compound  system  functional  remark  result
hexagonal La₂O₃  Bi substitutional on La (Bi_La), net spin 0 μB at charge +2 and 1 μB at charge +1  HSE06 hybrid DFT  one charge is never the lowest (negative U)  mass-weighted lattice relaxation ΔQ between the +2 and +1 charge states 12.52 amu^½ Å; peak atomic displacement for the +2/+1 charge-state pair 1.16 Å
InAlP2 (P-4m2) with Si on 6.25% of the In sites (6.8×10²⁰ cm⁻³)  ordered alloy, periodic array of neutral dopants, at the undoped r2SCAN lattice, no spin-orbit coupling  LAK on r2SCAN geometries  the same calculation in HSE06 missed its lab check  optical effective mass for the same electron doping modeled by a rigid Fermi-level shift in the undoped host 0.462 mₑ; unscreened plasma frequency ħω_p (rigid-band model of the undoped host, same electron density) 1.43 eV